Simulation summary

Task: estimate the r²SCAN result for neutral antisite Ga on the P sublattice (Ga_{P}) (next to 2 Al, 1 Ga and 1 Sc) in orthorhombic Sc3Ga2Al3P8 in Cmm2 (32-atom simulation cell).
Answer: mean outward NN displacement Δr around the defect 0.000 angstrom and maximum host-atom displacement Δr_max 0.444 angstrom

Q: What does GFN1-xTB (tight binding) give for orthorhombic HfGe6C7 in Imm2?
A: The mh* (harmonic average over directions) is 3.450 mₑ.

Task: estimate the PBEsol result for tetragonal LaYInGa in P4mm.
Answer: elastic stiffness constant C13 53.29 GPa, elastic stiffness constant C33 81.13 GPa, elastic stiffness constant C44 45.86 GPa, Poisson's ratio (Voigt–Reuss–Hill average) 0.299, vL (polycrystal) 3.863 km s⁻¹ and polycrystalline transverse sound velocity 2.070 km s⁻¹

Task: estimate the M11-L result for trigonal Cd5HgSe3Te3 in P3m1.
Answer: calculated widest gap in the density of states around EF 1.038 eV and calculated E_LUMO − E_HOMO 1.038 eV